AuIn2(111)–monolayer arsenene interface / r2SCAN+rVV10 with HSE06 band edges (remark: this method failed a lab check: a barrier's change between two contacts, against spectra) / electron barrier 0.689 eV / hole barrier 1.416 eV
4H-SiC(000-1) with a Cr overlayer / r2SCAN with HSE06 band edges (remark: this method failed its lab check) / electron barrier 1.25 eV / hole barrier 1.89 eV [measured: Cr on SiC (6H): Schottky barrier for electrons = 1.15 eV (ex-situ measurement)]